Computed values

## Ru3Ir2Co(10-10) surface in P-3m1, #164, film 9.2 angstroms in thickness
BEEF-vdW results
remark: doubtful: it includes the strain energy of another functional's geometry
surface energy: 2.79 J/m2